Calculations on the Cu2HgSiS3Se (010) surface in Cm, monoclinic (7.8 Å film) with HSE06 yield a mean distance to the closest neighbouring atom of 2.222 Å, a distance between the top and bottom atomic planes of the slab of 7.758 Å and a separation of the closest pair of atoms of 2.057 Å.
Calculations on the Ag_Pt (q = 0) defect in Mo6PtAg in Pm-3, cubic (32-atom cell) with PBEsol yield a mean density of states in a window of roughly ±0.4 eV centred on EF of 0.867 states/eV per atom.